1. an intermediate of the gas-phase silylation Cu(dmap)2 + SiH2Cl2 → Cu(SiHCl2)(dmap) + Hdmap, doublet, whose only reacting bonds are the old Cu-O and the new H-O; Hdmap: 1-dimethylamino-2-propanol, dmap: 1-dimethylamino-2-propoxide: ωB97X-D3(BJ) ΔS with respect to the free reactants at 298 K and 1 bar -174.6 J/(mol K), copper–chlorine interatomic distance for the additional bond joining the reactants 2.69 Å, Mayer bond order of the additional Cu–Cl bond between the two reactants 0.26, Hirshfeld partial charge summed over the first reactant's atoms 0.40 e, net unpaired spin population on the atoms from the first reactant 1.00
2. intermediate of the gas-phase silylation Ni(CH2CHCH2)Cp + Si2Cl6 → Ni(SiCl3)Cp + SiCl3CH2CHCH2, 2S+1 = 1, sole reacting bonds present: Ni–C (reactant side), Ni–Si (product side): ωB97X-D3(BJ) ΔS with respect to the free reactants at 298 K and 1 bar -190.0 J/(mol K), nickel–silicon interatomic distance for the additional bond joining the reactants 2.20 Å, Mayer bond order of the additional Ni–Si bond between the two reactants 0.80, Hirshfeld partial charge summed over the first reactant's atoms 0.14 e
3. reactant complex of the gas-phase ligand exchange Rh(EtCp)(CO)2 + Al(CH3)3 → Rh(CH3)(CO)2 + Al(EtCp)(CH3)2, spin singlet: ωB97X-D3(BJ) ΔS with respect to the free reactants at 298 K and 1 bar -196.6 J/(mol K), rhodium–aluminum interatomic distance for the additional bond joining the reactants 2.73 Å, Mayer bond order of the additional Rh–Al bond between the two reactants 0.15, Hirshfeld partial charge summed over the first reactant's atoms 0.36 e
4. the reactant complex of the gas-phase silylation Ru(Me-amd)2(CO)2 + SiH2Cl2 → Ru(Me-amd)(SiHCl2)(CO)2 + HMe-amd, singlet; HMe-amd: N,N'-dimethylacetamidine, Me-amd: N,N'-dimethylacetamidinate: ωB97X-D3(BJ) ΔS with respect to the free reactants at 298 K and 1 bar -196.7 J/(mol K), nitrogen–silicon interatomic distance for the additional bond joining the reactants 2.25 Å, Mayer bond order of the additional N–Si bond between the two reactants 0.35, Hirshfeld partial charge summed over the first reactant's atoms 0.25 e
5. IrH(PF3)4···H pre-reaction complex for gas-phase abstraction leading to Ir(PF3)4 + H2, multiplicity = 2: ωB97X-D3(BJ) ΔS with respect to the free reactants at 298 K and 1 bar -58.8 J/(mol K), Hirshfeld partial charge summed over the first reactant's atoms -0.01 e, net unpaired spin population on the atoms from the first reactant 0.01
6. precursor complex in the gas-phase ligand metathesis of Mo(CH2CHCH2)4 with Zn(C2H5)2 giving Mo(CH2CHCH2)3(C2H5) and Zn(CH2CHCH2)(C2H5), spin singlet: ωB97X-D3(BJ) ΔS with respect to the free reactants at 298 K and 1 bar -165.9 J/(mol K), Hirshfeld partial charge summed over the first reactant's atoms 0.06 e
7. GaClF2···HCl precursor complex on the gas-phase protolysis pathway to GaCl2F + HF, spin singlet: ωB97X-D3(BJ) ΔS with respect to the free reactants at 298 K and 1 bar -114.8 J/(mol K), Hirshfeld partial charge summed over the first reactant's atoms -0.25 e
8. the reactant complex of the gas-phase addition MoO2(acac)2 + BH3 → MoH(O)(BH2O)(acac)2, singlet; acac: acetylacetonate: ωB97X-D3(BJ) ΔS with respect to the free reactants at 298 K and 1 bar -146.0 J/(mol K), Hirshfeld partial charge summed over the first reactant's atoms 0.38 e